We ran r²SCAN+U on O16P5V2 (P2/c) and found that its main component Vzz of the EFG tensor at V is 6.31 ×10²¹ V/m², its asymmetry parameter η of the V EFG tensor is 0.86, its absolute value of the nuclear quadrupole coupling constant of vanadium is 7.94 MHz and its max. NQR freq. (V) is 1.56 MHz.

We ran r²SCAN+rVV10 on C34H28N6O2 (P-1) and found that its main component Vzz of the EFG tensor at O is 16.7 ×10²¹ V/m², its asymmetry parameter η of the O EFG tensor is 0.64, its absolute value of the nuclear quadrupole coupling constant of oxygen is 10.3 MHz and its max. NQR freq. (O) is 2.90 MHz.